Calculations on Ta (Im-3m) with SOGGA yield an electronic density of states near the Fermi level (within about 0.4 eV) of 1.264 states/eV per atom.

With WC, we obtain for a Ni atom occupying an Ir lattice site (Ni_Ir) (next to 12 Ir) in RuIr (P-6m2, #187) (dopant: Ni, 25%) (remark: doubtful: the average over energy may be far from the value at the Fermi level itself, and can even change the other way) an electronic density of states near the Fermi level (within about 0.4 eV) of 0.998 states/eV per atom.

With r²SCAN, we obtain for a neutral C vacancy (V_C) in Si5C (Cmc2_1, #36) (60 atoms per supercell) an electronic density of states near the Fermi level (within about 0.4 eV) of 0.067 states/eV per atom.

With r²SCAN, we obtain for Y6NiIn2 (P-62m, #189) an electronic density of states near the Fermi level (within about 0.4 eV) of 1.223 states/eV per atom.

With HSE12s, we obtain for a Na atom occupying a Ca lattice site (Na_Ca) (14-fold site) in Ca2PdAu3In2 (P3m1, #156) (1 out of 8) an electronic density of states near the Fermi level (within about 0.4 eV) of 0.385 states/eV per atom.

With r²SCAN, we obtain for neutral C in an interstitial position (C_i) in Sc2HfB6 (P6/mmm, #191) (27 atoms per supercell) an electronic density of states near the Fermi level (within about 0.4 eV) of 0.200 states/eV per atom.

With rev-vdW-DF2, we obtain for a neutral Ru vacancy (V_Ru) (next to 4 Al, 2 Nb and 2 Ti) in TiNb2Ru6Al3 (I4/mmm, #139) (24 atoms per supercell) an electronic density of states near the Fermi level (within about 0.4 eV) of 0.366 states/eV per atom.

With r²SCAN, we obtain for Pd2In3 (P-3m1, #164) an electronic density of states near the Fermi level (within about 0.4 eV) of 0.256 states/eV per atom.

With vdW-DF-cx, we obtain for a neutral Ta vacancy (V_Ta) (site 1 of 3) in Ta3W3Mo (Cm, #8) (28 atoms per supercell) an electronic density of states near the Fermi level (within about 0.4 eV) of 0.677 states/eV per atom.

With HSE03, we obtain for Au4Cu (C2/m, #12) an electronic density of states near the Fermi level (within about 0.4 eV) of 0.239 states/eV per atom.

Calculations on Ag substituting for Rh in ScHfIrRh (F-43m) (1 in 8) with HSEsol yield an electronic density of states near the Fermi level (within about 0.4 eV) of 0.464 states/eV per atom.

Calculations on Pd5Au2Ag (Pbam, #55) with WC yield an electronic density of states near the Fermi level (within about 0.4 eV) of 1.114 states/eV per atom.

With rMS-RPBEl, we obtain for a neutral La interstitial in La2BiTe (I41/amd) (32-atom cell) an electronic density of states near the Fermi level (within about 0.4 eV) of 0.586 states/eV per atom.

With PBEsol, we obtain for neutral O in an interstitial position (O_i) in Sc4As3Se (Pm-3m, #221) (32 atoms per supercell) an electronic density of states near the Fermi level (within about 0.4 eV) of 0.218 states/eV per atom.

With r²SCAN, we obtain for BaMgN4 (C2) an electronic density of states near the Fermi level (within about 0.4 eV) of 0.524 states/eV per atom.

Calculations on Ca6AlFeO2 (Fm-3m) with LDA (VWN) yield an electronic density of states near the Fermi level (within about 0.4 eV) of 1.012 states/eV per atom, a spin polarisation in the vicinity of the Fermi level of -47.85 % and a largest single-site spin moment (m_max) of 2.710 Bohr magnetons.